Simulation summary

1. the gas-phase dissociative electron attachment e⁻ + NbS2 → NbS + S⁻: r2SCAN-D4//ωB97X-D3(BJ) (remark: not checked against measurements) E_th (thermochemical, 0 K) 2.93 eV
2. (101) surface of α-cristobalite SiO2 with a single-silanol density of 4.9 nm⁻², adsorbed product of the step O-Zr(C5H5)(NMe2)2* + H → O-Zr(C5H5)(NMe2)* + HNMe2 (earlier: ZrCp(NMe2)3 binds at O-H and loses NMe2 as HNMe2), coverage 0.61 per nm²: r2SCAN on r2SCAN+rVV10 geometries (remark: the product may have lower forms) adsorbate-induced vacuum level shift relative to the adsorbate-free surface -0.24 eV
3. product complex of the gas-phase reaction Al(CH3CH(CH3)O)(CH3)2 + SiCl(OSiH3)3 → Al(CH3)2Cl + Si(OSiH3)3(OCH(CH3)2), singlet; second reactant: a molecular model of a chloride; surface modeled: silica: r2SCAN-D4//ωB97X-D3(BJ) (remark: not checked against measurements) H(298 K) − ΣH(free reactants, 298 K) -145.8 kJ/mol
4. Hf in place of Al at the 180° domain wall on (21-30) in wurtzite AlN, an IDB* with a kink every 2½ cells, whose step moves those kinks, charge +1, one defect per 82 Å² of wall: r2SCAN on r2SCAN+rVV10 geometries (remark: not checked against measurements) energy barrier for moving the defect-free domain wall over the same wall area 1.027 eV
5. rhombohedral antimony telluride, point defect Ru(i), with the pure elements as reservoirs: rev-vdW-DF2 with HSE06 band edges (remark: an unsure finite-size correction; a lower state may be missing; not checked against measurements) defect formation energy E^f for a mid-gap Fermi level 1.50 eV, most stable charge state with the Fermi level at midgap -2 e
6. amorphous In-Ga-Zn oxide (In:Ga:Zn = 1:3:6), Zn atom (bonded to 4 O; 3.50 Å from the defect) at an O vacancy (charge 0; the missing O was bonded to 1 In, 1 Ga and 1 Zn; nearest metals Ga at 1.7 Å, In at 1.8 Å, Zn at 2.5 Å, Zn at 3.3 Å and Zn at 3.5 Å): LAK on r2SCAN geometries (remark: such values missed their lab check; a learned potential made the glass) C_Q (e²qQ/h) of ⁶⁷Zn 23.2 MHz
7. the reaction cyclo[C(CC)CCC(CH)CHCH]* → cyclo[C(C)CCC(CC)CHCH]* + H* on Ru(10-15): rev-vdW-DF2 C-H bond length in the transition state (breaking bond) 1.52 Å, imaginary frequency of the transition state (magnitude, rigid slab) 895 cm⁻¹, total net Bader charge of the adsorbed species in the TS geometry -1.87 e, ZPE(TS) − ZPE(reactant state) -0.15 eV
8. rhombohedral indium gallium zinc oxide (space group R3m), point defect Ta(Ga), ordered model, charge +2: PBEsol (remark: its small supercell probably lowers the symmetry) Ta self-force constant along the softest principal axis 30.2 eV/Å², middle eigenvalue of the on-site force-constant matrix of Ta 44.2 eV/Å², largest eigenvalue of the on-site force-constant matrix of Ta 44.3 eV/Å²
9. an isolated pair of neutral Tc and Te atoms, lowest electronic state found, relative to the separate atoms: scalar-relativistic CCSD(T) (remark: not checked against measurements; less sure, as one determinant describes the pair poorly) pair interaction energy at an interatomic distance of 1.4 Å 49.22 eV
10. amorphous Ga-Zn mixed oxide with a molar Ga-to-Zn ratio of 1:1, hydroxyl's O at interstitial H (charge +1): HSE06 ΔSCF on r2SCAN geometries (remark: a learned potential made the glass; without the cell's charged background, about 0.2 eV higher per unit of positive charge; some sites include a lasting rearrangement of the glass) O 1s core-level shift (CLS) averaged over 7 sites and referenced to the mean O binding energy in the defect-free film 1.55 eV, O 1s core-level shift (CLS) from the mean O 1s BE of the defect-free film, minimum across 7 sites 1.05 eV, O 1s core-level binding energy shift relative to the O average in the defect-free film (maximum over 7 sites) 2.05 eV
11. aqueous oxidation of the Si-Si bond of Si(SiH3)F2-SiH3 (a cluster model of silicon) by H2O2 with H3O⁺, 3 further explicit waters, etchant at 1 mol/L, its parts already together, multistep oxidation: LC-ωPBE-D3(BJ)/SMD//B3LYP-D4 (remark: this method missed its lab check; the change with temperature is unreliable) lg(k/s⁻¹) per bond from Eyring theory at 80 °C and c(preassociated etchant) = 1 mol/L -2.6
12. wurtzite GaN (space group P63mc), interstitial Pt, charge 0: r2SCAN (remark: such values missed their lab check) N 1s BE shift vs. defect-free bulk in the initial-state approximation (single atom 3.4 Å from the defect centre, higher-valued of 2 environments at this distance) 0.27 eV, N 1s binding energy shift relative to defect-free bulk in the initial-state approximation (single atom 3.5 Å from the defect centre) 0.12 eV